DFT results

r²SCAN+rVV10 predicts that C5H6N2OSe (space group P21/c) has an electrons per atom (filled shells, N 2p) of 3.4, a band centre from the valence band top (filled shells, N 2p) of -7.03 eV, an electrons per atom (filled shells, Se 4p) of 4.3 and a band centre from the valence band top (filled shells, Se 4p) of -1.32 eV.
r2SCAN predicts that La2NiIr4As3 (space group P-4m2) has an electrons per atom (filled shells, La 5d) of 2.3, a band centre from the Fermi level (filled shells, La 5d) of -3.07 eV, an electrons per atom (filled shells, La 4f) of 0.2, a band centre from the Fermi level (filled shells, La 4f) of -2.14 eV, an electrons per atom (filled shells, Ni 3d) of 8.8 and a band centre from the Fermi level (filled shells, Ni 3d) of -1.95 eV.
r2SCAN predicts that Sr2Ga2SiO7 (space group P2_1) has an electrons per atom (filled shells, O 2p) of 5.1 and a band centre from the valence band top (filled shells, O 2p) of -2.04 eV.
r²SCAN+rVV10 gives Ag2HgSnTe2S2 (space group Fmm2) an electrons per atom (filled shells, Sn 5p) of 2.1, an electrons per atom (filled shells, Te 5s) of 1.8, a band centre from the Fermi level (filled shells, Te 5s) of -11.48 eV, an electrons per atom (filled shells, Te 5p) of 4.6, a band centre from the Fermi level (filled shells, Te 5p) of -2.76 eV and an electrons per atom (filled shells, S 3p) of 4.8.
r2SCAN gives Ti5Ru6Zn (space group Immm) an electrons per atom (filled shells, Ti 3d) of 2.8, a band centre from the Fermi level (filled shells, Ti 3d) of -2.35 eV, an electrons per atom (filled shells, Ru 4d) of 7.5, a band centre from the Fermi level (filled shells, Ru 4d) of -2.46 eV, an electrons per atom (filled shells, Zn 3d) of 9.9 and a band centre from the Fermi level (filled shells, Zn 3d) of -6.77 eV.
r2SCAN predicts that SrAu4Ga2Al (space group R-3m) has an electrons per atom (filled shells, Al 3p) of 2.3 and a band centre from the Fermi level (filled shells, Al 3p) of -4.79 eV.
r²SCAN+rVV10 gives C6H8N2NiO4S (space group Cmcm) an electrons per atom (filled shells, C 2p) of 2.8, a band centre from the valence band top (filled shells, C 2p) of -5.15 eV, an electrons per atom (filled shells, O 2p) of 4.9, a band centre from the valence band top (filled shells, O 2p) of -4.62 eV, an electrons per atom (filled shells, S 3p) of 1.2 and a band centre from the valence band top (filled shells, S 3p) of -7.79 eV.
r2SCAN predicts that Mg4PdAl (space group I422) has an electrons per atom (filled shells, Pd 4d) of 9.6, a band centre from the Fermi level (filled shells, Pd 4d) of -3.60 eV, an electrons per atom (filled shells, Al 3p) of 3.5 and a band centre from the Fermi level (filled shells, Al 3p) of -2.81 eV.